DFT results

r2SCAN+rVV10 predicts that triclinic Al5Mg3BiTe9 in P1 has a shear modulus of 18 GPa and a Young's modulus of 45 GPa.
r2SCAN+rVV10 predicts that trigonal Zn2Ge2Te5 in P-3m1 has a volume of 29 Å³ per atom.